Simulation summary

Sn7Ga2O6 (space group C2/m) was studied in PET-OMat-S (machine-learned potential), where its Voigt–Reuss–Hill shear modulus equals 17.89 GPa, its Young's modulus (Voigt–Reuss–Hill average) equals 47.73 GPa, its Poisson's ratio from the Hill-averaged bulk and shear moduli equals 0.334, its longitudinal acoustic velocity (polycrystalline average) equals 3.354 km/s, its polycrystalline shear wave velocity equals 1.675 km/s and its θ_D from elastic constants equals 211.5 K.